First-principles data

Q: What does r2SCAN+rVV10 give for TaTiSi3C5 (space group Cm) (remark: doubtful: it includes the strain energy of another functional's geometry)?
A: The ΔEf is -0.15 eV per atom.

Q: What does PBEsol give for Ce6CoSn2 (space group P-62m)?
A: The ΔEf is -0.31 eV per atom.

Task: estimate the SevenNet-l3i5 (machine-learned potential) result for BaSrLa2F10 (space group I4/mmm).
Answer: ΔEf -4.05 eV per atom

Task: estimate the PBEsol result for Au6In5Bi (space group R32).
Answer: ΔEf -0.20 eV per atom